Simulation summary

Compound  Space group  Case  Functional  ΔV/V [%]
CS₁₄  R3̄m  at 0.5 GPa  HSE06+D3  -6.799
TaS₂  R3̄m  at 0.5 GPa  r²SCAN+D3(BJ)  -1.172
NbW₃SSe₇  P3m1  at 1.5 GPa  r²SCAN+D3(BJ)  -2.933
TiSn₃SSe₇  P3m1  at 3 GPa  r²SCAN+D3(BJ)  -7.444
Co₂Cu₃In₅  P3m1  at 4 GPa  r2SCAN  -5.073
Ni₂PtCu₄Al₃  P3m1  at 16 GPa  r2SCAN  -9.112
Au₅Cu₃  I4mm  at 4 GPa  r2SCAN  -2.404
Te₂Se  R3m  at 1 GPa  HSE06+D3  -4.268